tetragonal lanthanum orthovanadate (I41/amd, no. 141) / DFT-r2SCAN / electron DOS mass m_de: 1.3 mₑ / N_c at 300 K: 3.6e+19 cm^-3 / splitting between the lowest and second-lowest conduction bands: 0.63 eV / hole mass: 2.4 mₑ / density of states effective mass of holes: 9.0 mₑ / effective density of states in the valence band at 300 K: 6.8e+20 cm^-3
cubic ordered GaAs0.25P0.75 (P-43m, no. 215) / DFT-r2SCAN / electron DOS mass m_de: 0.35 mₑ / N_c at 300 K: 5.1e+18 cm^-3 / splitting between the lowest and second-lowest conduction bands: 0.30 eV / hole mass: 0.40 mₑ / density of states effective mass of holes: 1.3 mₑ / effective density of states in the valence band at 300 K: 3.9e+19 cm^-3
monoclinic Na2Sc(CO3)(PO4) (P21/m, no. 11) / DFT-r2SCAN / electron DOS mass m_de: 11 mₑ / N_c at 300 K: 8.7e+20 cm^-3 / splitting between the lowest and second-lowest conduction bands: 0.00 eV / hole mass: 38 mₑ / density of states effective mass of holes: 25 mₑ / effective density of states in the valence band at 300 K: 3.1e+21 cm^-3
C9H14N2O2S (P-1) / r²SCAN+rVV10 / electron DOS mass m_de: 3.8 mₑ / N_c at 300 K: 1.9e+20 cm^-3 / splitting between the lowest and second-lowest conduction bands: 0.30 eV / hole mass: 6.5 mₑ / density of states effective mass of holes: 8.3 mₑ / effective density of states in the valence band at 300 K: 6e+20 cm^-3
triclinic C34H28N6O2 (P-1, no. 2) / r²SCAN+rVV10 / electron DOS mass m_de: 5.5 mₑ / N_c at 300 K: 3.2e+20 cm^-3 / splitting between the lowest and second-lowest conduction bands: 0.04 eV / hole mass: 4.0 mₑ / density of states effective mass of holes: 5.5 mₑ / effective density of states in the valence band at 300 K: 3.2e+20 cm^-3
tetragonal Ce2SbON (I-4m2, no. 119) / DFT-r2SCAN / electron DOS mass m_de: 26 mₑ / N_c at 300 K: 3.4e+21 cm^-3 / splitting between the lowest and second-lowest conduction bands: 0.00 eV / hole mass: 0.88 mₑ / density of states effective mass of holes: 2.5 mₑ / effective density of states in the valence band at 300 K: 9.6e+19 cm^-3
monoclinic C6H6N4S4 (C2/c, no. 15) / r²SCAN+rVV10 / electron DOS mass m_de: 4.1 mₑ / N_c at 300 K: 2e+20 cm^-3 / splitting between the lowest and second-lowest conduction bands: 0.00 eV / hole mass: 8.9 mₑ / density of states effective mass of holes: 12 mₑ / effective density of states in the valence band at 300 K: 9.9e+20 cm^-3
rhombohedral ScIn2AlO6 (R3, no. 146) / DFT-r2SCAN / electron DOS mass m_de: 0.35 mₑ / N_c at 300 K: 5.2e+18 cm^-3 / splitting between the lowest and second-lowest conduction bands: 2.20 eV / hole mass: 3.4 mₑ / density of states effective mass of holes: 8.8 mₑ / effective density of states in the valence band at 300 K: 6.6e+20 cm^-3
rhombohedral MgNi4O8 (R-3m, no. 166) / r²SCAN+U / electron DOS mass m_de: 2.4 mₑ / N_c at 300 K: 9.6e+19 cm^-3 / energy separation to the next conduction band of the same spin: 0.00 eV / hole mass: 2.4 mₑ / density of states effective mass of holes: 4.7 mₑ / effective density of states in the valence band at 300 K: 2.5e+20 cm^-3
rhombohedral Li8ZrO6 (R-3, no. 148) / DFT-r2SCAN / electron DOS mass m_de: 11 mₑ / N_c at 300 K: 8.7e+20 cm^-3 / splitting between the lowest and second-lowest conduction bands: 0.06 eV / hole mass: 3.1 mₑ / density of states effective mass of holes: 4.7 mₑ / effective density of states in the valence band at 300 K: 2.5e+20 cm^-3
orthorhombic zinc monoxide (Pnma, no. 62) / DFT-r2SCAN / electron DOS mass m_de: 0.21 mₑ / N_c at 300 K: 2.4e+18 cm^-3 / splitting between the lowest and second-lowest conduction bands: 1.98 eV / hole mass: 1.4 mₑ / density of states effective mass of holes: 2.1 mₑ / effective density of states in the valence band at 300 K: 7.4e+19 cm^-3 [expt.: ZnO (wurtzite, P63mc): hole mass = 0.59 m_e (single value)]
triclinic C9H9N3O5 (P-1, no. 2) / r²SCAN+rVV10 / electron DOS mass m_de: 6.0 mₑ / N_c at 300 K: 3.7e+20 cm^-3 / splitting between the lowest and second-lowest conduction bands: 0.00 eV / hole mass: 40 mₑ / density of states effective mass of holes: 16 mₑ / effective density of states in the valence band at 300 K: 1.7e+21 cm^-3
trigonal Sc4In2O9 (P-3c1, no. 165) / DFT-r2SCAN / electron DOS mass m_de: 0.52 mₑ / N_c at 300 K: 9.4e+18 cm^-3 / splitting between the lowest and second-lowest conduction bands: 0.46 eV / hole mass: 4.0 mₑ / density of states effective mass of holes: 8.7 mₑ / effective density of states in the valence band at 300 K: 6.4e+20 cm^-3
triclinic Sr2Ca6Mn7TiO24 (P1, no. 1) / r²SCAN+U / electron DOS mass m_de: 0.69 mₑ / N_c at 300 K: 1.4e+19 cm^-3 / energy separation to the next conduction band of the same spin: 0.31 eV / ΔE from CBM to opposite-spin CBM: 0.43 eV / hole mass: 4.0 mₑ / density of states effective mass of holes: 4.2 mₑ
TlLaSe2 (R-3m) / r²SCAN+rVV10 / electron DOS mass m_de: 3.2 mₑ / N_c at 300 K: 1.4e+20 cm^-3 / splitting between the lowest and second-lowest conduction bands: 0.27 eV / hole mass: 0.37 mₑ / density of states effective mass of holes: 0.37 mₑ / effective density of states in the valence band at 300 K: 5.7e+18 cm^-3
Ba4Mn3ZrO12 (R-3m) / r²SCAN+U / electron DOS mass m_de: 25 mₑ / N_c at 300 K: 3.2e+21 cm^-3 / energy separation to the next conduction band of the same spin: 0.00 eV / hole mass: 2.9 mₑ / density of states effective mass of holes: 2.4 mₑ / effective density of states in the valence band at 300 K: 9.2e+19 cm^-3
trigonal Cs3BaMn2F9 (P-3m1, no. 164) / r²SCAN+U / electron DOS mass m_de: 0.46 mₑ / N_c at 300 K: 7.9e+18 cm^-3 / energy separation to the next conduction band of the same spin: 0.98 eV / density of states effective mass of holes: 26 mₑ / effective density of states in the valence band at 300 K: 3.4e+21 cm^-3 / energy separation to the next valence band of the same spin: 0.00 eV
K2CdSeS (P21/m) / r²SCAN+rVV10 / electron DOS mass m_de: 0.29 mₑ / N_c at 300 K: 4e+18 cm^-3 / splitting between the lowest and second-lowest conduction bands: 0.69 eV / hole mass: 2.2 mₑ / density of states effective mass of holes: 3.8 mₑ / effective density of states in the valence band at 300 K: 1.8e+20 cm^-3
monoclinic Rb2HAsO4·6H2O (Cc, no. 9) / DFT-r2SCAN / electron DOS mass m_de: 0.54 mₑ / N_c at 300 K: 1e+19 cm^-3 / splitting between the lowest and second-lowest conduction bands: 0.68 eV / hole mass: 23 mₑ / density of states effective mass of holes: 12 mₑ / effective density of states in the valence band at 300 K: 9.9e+20 cm^-3
triclinic Y6AgSi2S14 (P1, no. 1) / DFT-r2SCAN / electron DOS mass m_de: 6.5 mₑ / N_c at 300 K: 4.1e+20 cm^-3 / energy separation to the next conduction band of the same spin: 1.70 eV / hole mass: 3.8 mₑ / density of states effective mass of holes: 4.5 mₑ / effective density of states in the valence band at 300 K: 2.4e+20 cm^-3
LaMgCrSnO6 (Pc) / r²SCAN+U / electron DOS mass m_de: 1.7 mₑ / N_c at 300 K: 5.6e+19 cm^-3 / energy separation to the next conduction band of the same spin: 0.00 eV / ΔE from CBM to opposite-spin CBM: 0.44 eV / hole mass: 3.3 mₑ / density of states effective mass of holes: 2.4 mₑ
monoclinic CsNaPuO3 (P21/m, no. 11) / DFT-r2SCAN / electron DOS mass m_de: 15 mₑ / N_c at 300 K: 1.5e+21 cm^-3 / energy separation to the next conduction band of the same spin: 0.00 eV / ΔE from CBM to opposite-spin CBM: 0.78 eV / hole mass: 2.5 mₑ / density of states effective mass of holes: 4.3 mₑ
trigonal Cs3SmSb2O6 (P-3m1, no. 164) / DFT-r2SCAN / electron DOS mass m_de: 4.6 mₑ / N_c at 300 K: 2.5e+20 cm^-3 / splitting between the lowest and second-lowest conduction bands: 0.00 eV / hole mass: 1.3 mₑ / density of states effective mass of holes: 1.2 mₑ / effective density of states in the valence band at 300 K: 3.4e+19 cm^-3
hexagonal Sr6CrN5 (P63/mcm, no. 193) / DFT-r2SCAN / electron DOS mass m_de: 1.5 mₑ / N_c at 300 K: 4.6e+19 cm^-3 / energy separation to the next conduction band of the same spin: 0.19 eV / hole mass: 37 mₑ / density of states effective mass of holes: 14 mₑ / effective density of states in the valence band at 300 K: 1.4e+21 cm^-3